[a mean-field microkinetic model on r²SCAN+rVV10//rev-vdW-DF2 (worse than guessing on published processes)] thermal ALD of Ni on Ni(111) with an Ni(dmap)2 half-cycle followed by an O₃ half-cycle, doses: 10 Pa for 2 s then 100 Pa for 10 s, with 5 s purges, dmap: 1-dimethylamino-2-propoxide (remark: this model missed its lab check; the growth of metal is probably false, as such processes give oxides; the model has no sink for the precursor's carbon, so any that stays limits growth; saturation is unsure, as dense layers rebuild the surface; no growth of Ni, with solid NiO favoured; that may be false, as this functional puts deposition too far uphill): net Ni growth per cycle (100 °C) = 0.00 atoms/nm²
[a mean-field microkinetic model on rev-vdW-DF2 (worse than guessing on published processes)] thermal ALD process Ni(CH₂CHCH₂)₂ → SiH₂Cl₂ for NiSi on NiSi(010) with mixed Ni/Si termination, axes b < a < c, doses: 10 Pa for 2 s then 100 Pa for 10 s, with 5 s purges (remark: this model missed its lab check; growth from the precursor alone may be false; the precursor already loosens a ligand as it lands; the model has no sink for the precursor's carbon, so any that stays limits growth; saturation is unsure, as dense layers rebuild the surface; unlimited, CVD-like growth from an endless supply of gas, with solid C favoured; the precursor alone deposits more if its residues can form a compound): net Ni growth per cycle (200 °C) = 6.0 atoms/nm², net Si growth per cycle (200 °C) = 6.1 atoms/nm²
[a mean-field microkinetic model on r²SCAN+rVV10//rev-vdW-DF2 (worse than guessing on published processes)] thermal ALD of Ni2Si on Ni-terminated δ-Ni2Si(100) (axes b < a < c) from Ni(Me-amd)2, then SiHCl3, then H2, doses: 10 Pa for 2 s then 100 Pa for 10 s then 100 Pa for 10 s, with 5 s purges, Me-amd: N,N'-dimethylacetamidinate (remark: this model missed its lab check; growth from the precursor alone may be false; the precursor already loosens a ligand as it lands; the model has no sink for the precursor's carbon, so any that stays limits growth; unlimited, CVD-like growth from an endless supply of gas, off the film's composition, with solid Si3N4 favoured): net Ni growth per cycle (200 °C) = 15000 atoms/nm², net Si growth per cycle (200 °C) = 1.9 atoms/nm²
[a mean-field microkinetic model on RPBE//rev-vdW-DF2 (worse than guessing on published processes)] thermal ALD of NiSi₂ on Si-terminated NiSi₂(111) using NiCl₂(TMEDA) followed by SiH₃N(CH₃)₂, doses: 10 Pa for 2 s then 100 Pa for 10 s, with 5 s purges, tmeda: tetramethylethylenediamine (remark: this model missed its lab check; growth from the precursor alone may be false; the model has no sink for the precursor's carbon, so any that stays limits growth; some by-products' volatility is assumed; the precursor may be bound too weakly, as this method favours another spin; saturation is unsure, as dense layers rebuild the surface; no growth of NiSi2; that may be false, as this functional puts deposition too far uphill): net Ni growth per cycle (300 °C) = 0.00 atoms/nm², net Si growth per cycle (300 °C) = 0.00 atoms/nm², net Ni growth per cycle (400 °C) = 0.052 atoms/nm², net Si growth per cycle (400 °C) = 0.00 atoms/nm²